Computed values

Within r²SCAN+rVV10, a substitutionally disordered alloy of CdₓGe₁₋ₓSe (x = 0.75) in P6₃mc, no. 186 (remark: The cell didn't keep the structure that is given, since its atoms moved up to 1.9 Å from their sites and it was strained by 5%, so its values are those of a distorted form) is found to have a mixing energy of 20.9 meV/atom, an interaction parameter of 0.223 eV per shared site, a density of 5.49 g/cm³ and a volume above Vegard's law of -3.2 %.